Calculated properties

Compound, Symmetry, Case, Theory, Remark, Result
"free-standing Hf0.5Zr0.5O2 slab (parent phase: polar orthorhombic Pca21, orientation: (111), cation layers: 3)", -, "polar c axis, layer-by-layer Hf/Zr ordering, OH⁻ and H⁺ adsorbed on the positive and negative faces respectively, each at 1 per 45 Å²", r2SCAN+rVV10, not checked against measurements, "specific surface energy (mean of both faces, relative to the crystal and free H2O at 0 K) 1.23 J m-2; energy measured from the monoclinic (P21/c) bulk and a reservoir of free H2O at 0 K 617.0 meV per cation; parent bulk phase energy with the monoclinic (P21/c) bulk set to zero 38.7 meV per cation; E_ads per charge pair put on the faces of the bare film by taking up H2O (negative if favourable) -2.086 eV"
"substrate-free ultrathin film of anatase-type TiO2 (parent space group I41/amd, (100) orientation, 8 cation layers)", -, "2×1 cell, with 2 × (O replaced by 2 F) on each face per 72 Å² cell", PBEsol on r2SCAN+rVV10 geometries, not checked against measurements, "specific surface energy (mean of both faces, relative to the crystal and free HF and H2O at 0 K) 0.03 J m-2; ΔE per O → 2 F exchange vs. the bare slab (HF in, H2O out, negative if favorable) -1.497 eV; absolute difference in E_vac between the top and bottom surfaces 0.00 eV"
a free-standing (-101) film of 8 cation layers cut from monoclinic (P21/c) HfO2, -, with 1 H2O taken up on each face per 35 Å² cell, r2SCAN on r2SCAN+rVV10 geometries, the same calculation in r2SCAN+rVV10 missed its lab check, "specific surface energy (mean of both faces, relative to the crystal and free H2O at 0 K) 0.73 J m-2; E_ads per H2O on the clean slab (negative if exothermic) -1.917 eV"
"m-ZrO2 (101) slab in vacuum (P21/c, 7 cation layers)", -, before adsorption, HSE06 on r2SCAN+rVV10 geometries, not checked against measurements, specific surface energy (mean of both faces) 1.57 J m-2; E − E(bulk monoclinic P21/c) 582.3 meV per cation; absolute difference in E_vac between the top and bottom surfaces 0.00 eV
free-standing wurtzite (P6_3mc) AlN(10-10) slab with 6 cation layers, -, before adsorption, PBEsol on r2SCAN+rVV10 geometries, not checked against measurements, specific surface energy (mean of both faces) 2.35 J m-2; ΔE vs. bulk WZ (P63mc) 377.6 meV per cation; absolute difference in E_vac between the top and bottom surfaces 0.00 eV
TaSi2, P6422, "(10-12) surface, outer planes as cut: Si/TaSi/Ta/TaSi at depths of 0.0/0.4/0.8/1.3 Å", optB88-vdW//rev-vdW-DF2, not checked against measurements, specific surface energy (at mid-range chemical potentials) 2.54 J m-2
TiN, Fm-3m, "(221) surface, unreconstructed, vicinal to N-ended (111), second lowest-energy edge termination in PBEsol at midway chemical potentials, whose least coordinated atom is N with 2 neighbours, with 0.33 more N atoms per period than the crystal and its terraces would have", LDA on rescaled PBEsol geometries, not checked against measurements; may include a rearrangement that the flat terrace's cell can't make, specific surface energy (chemical potentials midway between the pure elements' limits) 5.50 J m-2
free-standing wurtzite (P6_3mc) ZnO(11-20) slab with 10 cation layers, -, adsorbate density 1 H2O/29 Å² on each face, PBEsol on r2SCAN+rVV10 geometries, the same calculation in r2SCAN+rVV10 missed its lab check, "specific surface energy (mean of both faces, relative to the crystal and free H2O at 0 K) 0.33 J m-2; E_ads per H2O on the clean slab (negative if exothermic) -1.306 eV"
tantalum trialuminide (Al3Ta), "I4/mmm, tetragonal", "(100) facet, axes: 3.8 × 3.8 × 8.6 Å", r2SCAN+rVV10//rev-vdW-DF2, not checked against measurements, specific surface energy 2.34 J m-2